{"formula": "orthorhombic Pca2_1 ZrO2 with Gd and Sc on 6.25% and 6.25% of the cation sites and compensating V_O on 3.12% of the O sites", "case": "unstressed, one Zr28Gd2Sc2O62 SQS, uniform polarization inversion, polar → tetragonal → reversed polar", "xc": "r2SCAN+rVV10", "remark": "not checked against measurements; a more distorted form of the stress-free polar phase is lower; the tetragonal structure is distorted; the reversed state isn't stable", "energy barrier to attain the tetragonal phase [meV per formula unit]": 20.4}
{"formula": "amorphous oxide with a metal composition of In:Ga:Zn = 4:2:3", "case": "O atom (bonded to 2 In, 1 Ga and 1 Zn; 2.78 Å from the defect) at interstitial H (charge -1; as a hydroxyl; nearest metals Zn at 2.5 Å, In at 2.7 Å, In at 2.7 Å, In at 2.9 Å and Ga at 3.1 Å)", "xc": "LAK on r2SCAN geometries", "remark": "such values missed their lab check; a learned potential made the glass; it may ionize in a larger cell; metals trap two of the electrons, and in HSE06 such forms are almost never as stable as charge +1", "electric quadrupole coupling constant C_Q of the O-17 nucleus [MHz]": -2.96}
{"formula": "methylated a-SiO2 representing SiOCH, with surface densities of 2.8 nm⁻² for Si-CH3 and 1.4 nm⁻² for OH", "case": "C6H6 adsorbed, 1.45 nm² supercell, gas pressure 10 Pa", "xc": "transition-state theory on HSE06-D3(BJ)//r2SCAN+rVV10", "remark": "not checked against measurements; one patch of a glass that a learned potential made; the slab may have a lower form", "log10 of the equilibrium fractional coverage by the intact molecule at 250 °C, ignoring reactions": -5.0}
{"formula": "polar o-phase (Pca21) Hf0.75Zr0.25O2 containing uncompensated O vacancies at a site concentration of 3.12%", "case": "stress-free, Hf24Zr8O62 SQS supercell, one configuration", "xc": "r2SCAN+rVV10", "volume per cation [Å^3]": 33.17, "mean displacement of the anions along the polar axis from the cubic fluorite positions [Å]": 0.300}
{"formula": "zinc-blende BN", "case": "B interstitial (B_i), charge +2, spin 1/2, about C3v symmetry, nucleus: B with 3 N at 1.48 Å and 3 B at 1.72 Å, part of the defect and with the most spin", "xc": "HSE06", "remark": "this charge is never the stable one", "¹¹B quadrupolar coupling constant CQ [MHz]": -1.90, "quadrupolar asymmetry parameter ηQ": 0.00, "net spin within the atom's Voronoi cell [electrons]": 0.517, "site-projected net spin of s character (PAW sphere) [electrons]": 0.029, "p-projected spin magnetization within the atom's PAW sphere [electrons]": 0.385}
{"formula": "TiN", "sg": "Fm-3m", "case": "B step (close-packed, with a triangular microfacet) on the N-ended (111) surface, unreconstructed, one layer high, from the vicinal (332) surface with terraces 13.8 Å wide, lowest-energy edge termination in PBEsol at midway chemical potentials, whose least coordinated atom is N with 3 neighbours, with 0.67 fewer N atoms per period than the crystal and its terraces would have, for the N atom with 4 neighbours within 2.53 Å", "xc": "PBEsol", "atomic shift from the bulk-truncated position perpendicular to the vicinal plane (positive toward the vacuum) [Å]": -0.17, "average bond length change relative to bulk [%]": -4.3}
{"formula": "amorphous phase of InGaZnO4 (3 K/ps quench)", "case": "Ga atom (bonded to 4 O at 1.80 to 1.90 Å), quenched structure 3, no defects", "xc": "r2SCAN", "remark": "such values missed their lab check; a learned potential made the glass", "⁷¹Ga NMR quadrupolar coupling parameter C_Q [MHz]": -20.8, "ηQ": 0.69}
{"formula": "O_i in a TiN(001)/a-Al2O3/TiN(001) stack with 5.2 extra O atoms/nm²", "case": "1.7 Å from the outermost electrode layer at interface 1, areal density 8.6×10¹³ cm⁻²", "xc": "r2SCAN", "remark": "one site in one model; the defect moves or rebonds away from this site; includes another atom's leaving its site", "Bader electron transfer from the defect to the electrode": -1.52, "shortest interatomic distance from the O atom to a bonded neighbor, Al [Å]": 1.7, "charge state of the O atom by Bader charge partitioning [e]": -1.30}
{"formula": "beta-Si3N4", "case": "Si-site Pt (PtSi), total magnetic moment 1 μB for q = -1 and 0 μB for q = -2", "xc": "r2SCAN", "remark": "the spin is unsure; this method missed its lab check", "(-/2-) thermodynamic transition level above the valence band edge [eV]": 2.68, "(-/2-) thermodynamic transition level below the conduction band edge [eV]": 2.31}
{"formula": "the aqueous reaction H2O + Zn(OH)(OGa(OH)2(H2O))(H2O)2 → Ga(OH)3(H2O) + Zn(OH)2(H2O)2", "case": "undissociated molecules at 1 mol/L in pure water, no explicit solvent", "xc": "PBE0-D3(BJ)/SMD//B3LYP-D4", "remark": "checked against only a few measurements", "reaction Gibbs energy ΔrG at 25 °C [kJ/mol]": 70.6}
{"formula": "La(SH)⁺ + SH + 2e⁻ channel in electron ionization of gas-phase La(SH)2", "xc": "r2SCAN-D4//ωB97X-D3(BJ)", "remark": "not checked against measurements", "minimum energy thermochemically required for the reaction at 0 K [eV]": 9.39}
{"formula": "OH-terminated amorphous Al2O3 (7.2 OH nm⁻²)", "case": "reaction O-[C5H15N2Si]* + MoO2Cl2 → O-MoO2Cl* + [C5H15N2Si]Cl at a full inhibitor layer of tris(dimethylamino)(methyl)silane (bound by SiMe(NMe2)3 + H* → SiC5H15N2* + C2H7N; 1.8 per nm²), less one molecule per cell,, 1.11 nm² supercell, gas pressure 10 Pa", "xc": "transition-state theory on rev-vdW-DF2//r2SCAN+rVV10", "remark": "not checked against measurements; an unconfirmed saddle; one patch of a glass that a learned potential made; the slab has a lower form; with estimated vibrations", "common logarithm of the net per-site reaction rate in s⁻¹ at 250 °C, competition from other reactions ignored": 0.6, "common logarithm of the net per-site reaction rate in s⁻¹ at 400 °C, competition from other reactions ignored": 0.3, "common logarithm of the net per-site reaction rate in s⁻¹ at 550 °C, competition from other reactions ignored": 0.1}
{"formula": "single Mo adatom on the Mo_0.75Al_0.25 surface alloy on Mo(110) (alloyed in the top layer only)", "xc": "r2SCAN+rVV10", "remark": "not checked against measurements; the added element's arrangement is assumed", "activation energy for adatom hopping along the easiest direction [eV]": 1.259}
{"formula": "δ-TaN", "sg": "Fm-3m, #225", "xc": "RPBE", "remark": "not checked against measurements; the phonons aren't converged; the lattice has imaginary phonons at 295 K in one or more functionals", "product of bulk resistivity and electron mean free path, ρ₀λ, for constant mean free path [×10⁻¹⁶ Ω m²]": 4.73}
{"formula": "SiCl4 adsorbed on Rh(111)", "xc": "rev-vdW-DF2", "remark": "this method missed its lab check", "binding energy to the surface (negative if bound) [eV]": -0.55, "formation energy referenced to gas-phase HCl, SiH4 and H2 [eV]": -3.70}
{"formula": "CH3CH2CH* → CH3CH2C* + H* on Al/Sc-terminated Al3Sc(111)", "xc": "harmonic transition-state theory on optB88-vdW//rev-vdW-DF2", "remark": "the same calculation in rev-vdW-DF2 missed its lab check on barriers", "lg(k_fwd/s⁻¹) at 200 °C": 1.4, "lg(k_fwd/s⁻¹) at 300 °C": 3.6, "lg(k_fwd/s⁻¹) at 400 °C": 5.1, "log10 of the backward rate constant in site⁻¹ s⁻¹ at 300 °C and unit coverages": 6.8}
{"formula": "dissociation step Mo(OH)Cl4(ad) → MoCl4(ad) + OH(ad) on β-Mo2N(001) with mixed Mo/N termination", "xc": "optB88-vdW//rev-vdW-DF2", "remark": "the same calculation in rev-vdW-DF2 missed its lab check", "energy barrier for the surface reaction from the adsorbed initial state [eV]": 0.82}
{"formula": "polar orthorhombic ZrO2 (space group 29) with a cation-site Ge fraction of 9.38%", "case": "stress-free, Zr29Ge3O64 SQS supercell, one configuration", "xc": "r2SCAN+rVV10", "remark": "not checked against measurements; the polar phase is strongly distorted; uncertain, as one strain is very soft", "arithmetic mean of the Voigt and Reuss bulk moduli [GPa]": 191, "Hill-averaged shear modulus [GPa]": 77}
{"formula": "NH3(ad) on a Ru(0001) slab preloaded with 2.5 acac ligands per nm²", "case": "1.59 nm² cell, acac: acetylacetonate", "xc": "RPBE//rev-vdW-DF2", "remark": "the same calculation in rev-vdW-DF2 missed its lab check on clean surfaces", "binding energy to the surface (negative if bound) [eV]": -0.82}
{"formula": "gaseous LiCl", "case": "name: lithium chloride", "xc": "PBE0-D3(BJ)//ωB97X-D3(BJ)", "remark": "this method's mean absolute error is over its lab check's limit", "adiabatic electron affinity (AEA) [eV]": 0.69}
{"formula": "gas-phase reaction Ta(NEt)(OiPr)3 → Ta(NEt)(OiPr)2 + OiPr", "xc": "CCSD(T)//PBE0-D3(BJ)", "remark": "not checked against measurements", "bond-breaking enthalpy at 298 K [kJ/mol]": 494.4}
{"formula": "Be/Hf co-substituted wurtzite AlN with cation-site fractions of 16.7% Be and 16.7% Hf", "case": "stress-free, Al32Be8Hf8N48 SQS supercell, one configuration", "xc": "HSE06", "remark": "this method missed its lab check", "calculated Eg (counting any defect levels) [eV]": 3.74}
{"formula": "gas-phase reaction MoOCl4 + SiH3OH → MoO(OSiH3)Cl3 + HCl", "case": "second reactant: a molecular model of a lone silanol, in its smallest model; surface modeled: silica", "xc": "transition-state theory with Eckart tunneling on ωB97M-V//ωB97X-D3(BJ)", "remark": "not checked against measurements", "log10 P_rxn (per collision, T = 100 °C, high-pressure limit)": -7.3, "log10 P_rxn (per collision, T = 200 °C, high-pressure limit)": -6.9, "log10 P_rxn (per collision, T = 300 °C, high-pressure limit)": -6.6, "log10 P_rxn (per collision, T = 400 °C, high-pressure limit)": -6.4}
{"formula": "SiCl3F adsorbed on the (111) facet of NiSi2 with Si as the terminating layer", "xc": "detailed balance with unit sticking on optB88-vdW//rev-vdW-DF2", "remark": "the same calculation in rev-vdW-DF2 missed its lab check on binding energies", "log10(kd/s⁻¹) for desorption at 200 °C": 11.4, "log10(kd/s⁻¹) for desorption at 300 °C": 12.1, "log10(kd/s⁻¹) for desorption at 400 °C": 12.6}